First-principles data

Task: estimate the ωB97M-V//ωB97X-D3(BJ) result for the gas-phase ion-pair formation e⁻ + TaOCl → TaO⁺ + Cl⁻ + e⁻ (remark: not checked against measurements; a ground state's spin is unsure; spin-contaminated; lacks the spin-orbit correction).
Answer: thermochemical threshold energy at 0 K 8.90 eV

Q: What does r²SCAN+rVV10 give for Sr2SnO4 in the Ruddlesden-Popper structure (space group P42/ncm, zero stress) (remark: not checked against measurements)?
A: The effective coordination number of Sn is 6, the largest displacement of Sn from its ideal site is 0.00 Å and the largest displacement of O from its ideal site is 0.31 Å.

Task: estimate the r²SCAN on HSE06 geometries result for antisite aluminum on the nitrogen sublattice in aluminium nitride (charge +3, spin 1/2, about C1 symmetry, nucleus: Al with 4 N at 1.84 to 1.90 Å, 4.57 Å from the atom with the most spin) (remark: this charge is never the stable one; the isotropic part lacks core polarization).
Answer: isotropic ²⁷Al hyperfine coupling a 18.2 MHz and axial ²⁷Al hyperfine coupling b (A∥ = a + 2b) 1.48 MHz

Task: estimate the HSE06 on r²SCAN+rVV10 geometries result for a 5-layer stack of BN in Ab Bc Ca Bc Cb stacking (sites labeled bottom to top, uppercase for anions and lowercase for cations) (remark: not checked against measurements).
Answer: valence band maximum relative to the vacuum above (at K) -6.511 eV, share of the valence band maximum on layer 1 from the bottom 100 %, share of the valence band maximum on layer 2 from the bottom 0.00 %, share of the valence band maximum on layer 3 from the bottom 0.00 %, share of the valence band maximum on layer 4 from the bottom 0.00 % and share of the valence band maximum on layer 5 from the bottom 0.00 %

Task: estimate the ωB97M(2)//PBE0-D3(BJ) result for the gas-phase reaction SiH2Cl2 + NH3 → SiH2Cl(NH2) + HCl.
Answer: reaction enthalpy at 298 K 26.0 kJ/mol

Q: What does PBEsol on r²SCAN geometries give for aluminum diffusion by exchange with a vacancy in molybdenum mononitride (space group Pnma, no. 62) (Mo-site substitution plus Mo vacancy, b < c < a cell convention) (remark: the same calculation in r2SCAN missed its lab check; the perfect host can distort, which makes this less sure; a structure wasn't relaxed in its final electronic state)?
A: The activation energy of diffusion at a fixed vacancy concentration is 2.70 eV.

Task: estimate the PBEsol on r²SCAN geometries result for mercury on a cadmium site at an I2-type (0001) stacking fault in cadmium(II) sulfide (space group P6_3mc, no. 186) (charge state 0) (remark: not checked against measurements).
Answer: segregation energy (on the site nearest the fault plane, negative if bound) -0.009 eV

Task: estimate the r2SCAN meta-GGA result for O-site Cl in amorphous In-Ga mixed oxide ([In]:[Ga] = 1:1) (site: O, original coordination: 3 Ga (1.85, 1.88, 2.04 Å), Fermi level: CBM, reference states: ½Cl2 and ½O2) (remark: a learned potential made the glass; not checked against measurements; one site in one model; the ion has left its site, so it's more like an interstitial near a neutral vacancy; includes a lasting rearrangement of the glass).
Answer: formation energy (charge -1) 4.00 eV